We ran MS-PBEl on orthorhombic Pt₂NiCu₉ in Cmmm and found that its DOS near E_F (about ±0.4 eV) is 0.609 states/eV per atom.
When CuS2O7 in P-1 (at 9 GPa) is calculated with B3PW91, the computed energy band gap is 3.7 eV.
When monoclinic C₇H₃IN₄ in P2₁ (pressurized to 4.5 GPa) is calculated with DFT (LDA) (remark: doubtful), the CBM effective mass is 2.88 m_0.
We ran DFT-r2SCAN on YBiC3N6 in Cm and found that its m_h* (harmonic average over directions) is 0.342 m_0 and its median of the optical transition energies is 5.801 eV.
When Be4Mg2SeTe5 in Cm (at 3 GPa) is calculated with DFT-r2SCAN (remark: doubtful), the m_h* (harmonic average over directions) is 0.392 m_0.
We ran LC-ωPBE on tetragonal BeCd₃Te₄ in I-42m (shear strain of +2.25% between the [100] and [001] directions) and found that its computed energy band gap is 6.3 eV.
When GaSbO4 in Pnc2 is calculated with MS2 (remark: doubtful), the CBM effective mass is 0.21 m_0.
We ran DFT-r2SCAN on monoclinic ordered Cs₀.₅Rb₀.₅KPtTe₂ in C2 ((010) in-plane biaxial strain of +1%) and found that its strain energy E_s is 1.472 meV/atom and its half-trace of the in-plane stress tensor (compression negative) is 0.663 GPa.
When CdIn2GeBi4 in I-42m is calculated with MACE-MPA-0 (machine-learned potential), the lowest zone-centre optic mode frequency (negative when imaginary) is 19.70 cm^-1.
We ran DFT-PBEsol on K5HF4 in R-3m and found that its CBM effective mass is 0.54 m_0.
When a sheet of InSe is calculated with DFT-PBEsol, the computed smallest direct gap is 1.771 eV.
We ran DFT-r2SCAN on tetragonal CaPdAuGa₂ in I-4m2 (pressurized to 2.5 GPa) and found that its volume is 19 Å3/atom.
We ran DFT-PBEsol on orthorhombic Sc₄SbS₂ in Cmcm ((001) in-plane biaxial strain of -3%) and found that its volume is 19 Å3/atom.
When tetragonal HfOSe in P4/nmm ((110) in-plane biaxial strain of -1.5%) is calculated with DD-r²SCANH, the computed smallest direct gap is 1.607 eV.
We ran SevenNet-0 (machine-learned potential) on Sr2ZrTiO6 in P4/mmm and found that its E_f is -3.2 eV/atom.
When trigonal ordered HfS₁.₂Te₀.₈ in P3m1 (under biaxial strain of +2.25% in the (0001) plane, other dimensions fixed) is calculated with r²SCAN+D3(BJ), the strain energy E_s is 9.732 meV/atom and the half-trace of the in-plane stress tensor (compression negative) is 2.846 GPa.
We ran optB88-vdW on Sn9C7 in P3m1 and found that its computed energy band gap is 0.0 eV.
We ran r²SCAN+rVV10 on monoclinic HfZrPtS₆ in Cm (at the lattice parameters of HfZrPtSe₆) and found that its Hill-averaged shear modulus G_H is 14.00 GPa, its modulus of elasticity (Hill average) is 32.06 GPa and its VRH Poisson's ratio is 0.145.
When monoclinic ordered Si₀.₅Ge₀.₅S₂ in C2 is calculated with DFT-PBEsol, the volume is 23 Å3/atom.
We ran r²SCAN+D3(BJ) on monoclinic TiPtTe₄ in P2/m (pressurized to 1.5 GPa) and found that its DOS near E_F (about ±0.2 eV) is 0.517 states/eV per atom.
We ran DFT-HSE06 on monoclinic ordered SrZr₀.₅Hf₀.₅O₃ in C2/m and found that its E_f is -3.4 eV/atom.
When rhombohedral Mo₃Co₂Cu₃ in R32 (at the lattice parameters of Mo₃Rh₂Cu₃) is calculated with SCAN, the magnetic moment per atom is 0.3 μB/atom.
We ran DFT-PBEsol on WMo in Cmm2 (+3% biaxial strain in the (001) plane) and found that its volume is 16 Å3/atom.
When C8H12N4 in P-1 is calculated with r²SCAN+rVV10, the CBM effective mass is 3.32 m_0.
When monoclinic Ti₄CoO₈ in C2/m is calculated with DFT-PBEsol, the average distance from the O site to its first coordination shell is 2.010 Å.
We ran DFT-r2SCAN on Cd4OS3 in Pmn21 (+1.5% uniaxial strain along [100]) and found that its CBM effective mass is 0.14 m_0.
We ran DFT-PBEsol on tetragonal Fe₆PtPdIr₂ in P4mm (remark: not the ground state) and found that its magnetic moment per atom is 1.5 μB/atom.
When rhombohedral Ga₅AgSeS₇ in R3m is calculated with DFT-HSE06, the computed smallest direct gap is 1.225 eV.
When tetragonal Cs₂MnF₅ in P4/mmm is calculated with LDA+U (remark: not the ground state), the magnetic moment per atom is 0.5 μB/atom.
We ran r²SCAN+D3(BJ) on monoclinic C₂H₄As₄ in Cc and found that its volume is 16 Å3/atom.
When monoclinic PtVMoSe₆ in Cm is calculated with r²SCAN+rVV10, the DOS near E_F (about ±0.2 eV) is 0.290 states/eV per atom.
When triclinic C₈H₈OS₂ in P-1 ((001) in-plane biaxial strain of +1%) is calculated with r²SCAN+D3(BJ)-ATM, the computed smallest direct gap is 2.262 eV.